According to r²SCAN+rVV10, a gain peak (mostly the antisymmetric deformation of CH3 bonded to N) in the infrared difference spectrum (after less before, reacting groups only, field normal to the surface, 20 cm-1 line width) of the step O-HfCl3* + Me2NNH2 → O-HfCl2(NHNMe2)* + HCl (earlier: HfCl4 binds at O-H and loses Cl as HCl) on α-cristobalite SiO2(101) with 4.9 single silanols per nm² (1.6 nm² cell) (remark: not checked against measurements; the product may have lower forms) has an infrared intensity per cell of a single line as high as the gain peak of 12 km/mol.
At the r²SCAN+rVV10 level, a gain peak (mostly the C-H stretch of CH3 bonded to N; the 2nd highest in wavenumber of 4 such) in the infrared difference spectrum (after less before, reacting groups only, field normal to the surface, 20 cm-1 line width) of the step Ta(NMe2)5 → Ta(NMe2)4* + NMe2* on adsorbate-free Ru(0001) (A_cell = 1.0 nm²) (remark: not checked against measurements; the product may have lower forms) shows an infrared intensity per cell of a single line as high as the gain peak of 19 km/mol.
According to r²SCAN+rVV10, a gain peak (mostly the up-and-down vibration of H bonded to three Mo) in the infrared difference spectrum (after less before, reacting groups only, field normal to the surface, 20 cm-1 line width) of the step Me* → CH2* + H* (earlier: Me is adsorbed alone) on adsorbate-free Mo(110) (A_cell = 1.1 nm²) (remark: not checked against measurements; the product may have lower forms) has an infrared intensity per cell of a single line as high as the gain peak of 1.1 km/mol.
At the r²SCAN+rVV10 level, a gain peak (mostly the N-H stretch of weakly hydrogen-bonded NH bonded to two Si; the highest in wavenumber of 3 such) in the infrared difference spectrum (after less before, reacting groups only, field normal to the surface, 20 cm-1 line width) of the step N-H* + HfCl4 → N-HfCl3* + HCl on β-Si3N4(10-10) with 4.5 NH2/nm² and 4.5 NH/nm² (A_cell = 1.3 nm²) (remark: not checked against measurements; the product may have lower forms) shows an infrared intensity per cell of a single line as high as the gain peak of 49 km/mol.
At the r²SCAN+rVV10 level, a gain peak (mostly the C-H stretch of CH bonded to two C and Hf) in the infrared difference spectrum (after less before, reacting groups only, field normal to the surface, 20 cm-1 line width) of the step HfCp(NMe2)3 → Hf(C5H5)(NMe2)2* + NMe2* on p(2×2) buckled-dimer reconstruction of clean Si(100) (A_cell = 1.2 nm²) (remark: not checked against measurements; the product may have lower forms) shows an infrared intensity per cell of a single line as high as the gain peak of 3.6 km/mol.
At the r²SCAN+rVV10 level, a gain peak (mostly the O-H stretch of weakly hydrogen-bonded OH bonded to two Al) in the infrared difference spectrum (after less before, reacting groups only, field normal to the surface, 20 cm-1 line width) of the step O-H* + HfI4 → O-HfI3* + HI on hydroxylated α-Al2O3(0001), with 15.3 bridging OH per nm² (1.4 nm² cell) (remark: not checked against measurements; the product may have lower forms) shows an infrared intensity per cell of a single line as high as the gain peak of 130 km/mol.
According to r²SCAN+rVV10, a gain peak (mostly the O-H stretch of OH bonded to Mo and two Zr) in the infrared difference spectrum (after less before, reacting groups only, field normal to the surface, 20 cm-1 line width) of the step O-H* + MoO2Cl2 → O-MoO2Cl* + HCl on hydroxylated monoclinic ZrO2(001) slab carrying 7.5 bridging OH groups per square nanometer (A_cell = 1.1 nm²) (remark: not checked against measurements; the product may have lower forms) has an infrared intensity per cell of a single line as high as the gain peak of 8.2 km/mol.
According to r²SCAN+rVV10, a gain peak (mostly the Ge-H stretch of GeH bonded to three Ge) in the infrared difference spectrum (after less before, reacting groups only, field normal to the surface, 20 cm-1 line width) of the step Ge-H* + Hf(NMe2)4 → Ge-Hf(NMe2)3* + HNMe2 on H-terminated Ge(111) (one H per surface Ge atom) (A_cell = 1.2 nm²) (remark: not checked against measurements; the product may have lower forms) has an infrared intensity per cell of a single line as high as the gain peak of 65 km/mol.